Computed values

Calculations on rhombohedral AlScGa2O6 (R3, no. 146) with HSEsol (remark: doubtful: it includes the strain energy of another functional's geometry) yield a mixing enthalpy with respect to R32 GaAlO3 and R32 GaScO3 of 3.269 meV/atom.